First-principles data

Task: estimate the r2SCAN+rVV10 result for Sn3O4 (P21/c).
Answer: V/N 16.1 Å^3/atom

Q: What does DFT-r2SCAN give for tetragonal EuOs$_{2}$As$_{2}$ (I4/mmm)?
A: The elastic shear modulus is 43 GPa and the modulus of elasticity is 108 GPa.

Q: What does DFT-r2SCAN give for RaCuSi2O6 (P4/mmm)?
A: The V/N is 14.6 Å^3/atom.

Q: What does DFT-PBE give for Ca2Os3B5 (C2)?
A: The formation energy is -0.36 eV atom⁻¹.

Task: estimate the r2SCAN+U result for monoclinic SrMn(PO$_{4}$)$_{2}$ (C2/c).
Answer: computed E$_{gap}$ 1.93 eV

Q: What does DFT-PBE give for trigonal SrYb$_{2}$F$_{6}$ (P$\bar{3}$m1)?
A: The V/N is 15.6 Å^3/atom.

Task: estimate the DFT-r2SCAN result for T′-La$_{2}$PdO$_{4}$ (I4/mmm).
Answer: calculated density 7.16 g/cm3, decomposition energy ΔE$_{d}$ (compound minus competing phases) 41 meV/atom, crystal binding energy relative to isolated atoms 6.15 eV atom⁻¹ and DOS at E$_{F}$ 0.39 per eV per atom
As measured, La2PdO4 (I4/mmm) has a density of 7.177 g/cm³ (powder, X-ray).

Q: What does DFT-r2SCAN give for monoclinic PrRuSi$_{2}$ (P2$_{1}$/m)?
A: The formation energy is -0.88 eV atom⁻¹.